DFT results

crystal	case	functional	remark	activation energy for molecular desorption from the Arrhenius equation at 250 °C [eV]	log10 k_des (k_des in s⁻¹) for desorption of the intact molecule at 150 °C	log10 k_des (k_des in s⁻¹) for desorption of the intact molecule at 250 °C
amorphous SiO2 with 4.1 OH/nm²	tetrakis(dimethylamido)hafnium adsorbed on a full inhibitor layer of 2,2,6,6-tetramethyl-3,5-heptanedione (enol) (bound by Hthd + OH* → C11H19O2* + H2O; 1.4 per nm²), less one molecule per cell,, slab cell with a surface area of 1.45 nm²	transition-state theory on HSE06-D3(BJ)//r2SCAN+rVV10	not checked against measurements; one patch of a glass that a learned potential made; the slab has a lower form; with estimated vibrations	1.05	9.8	12.2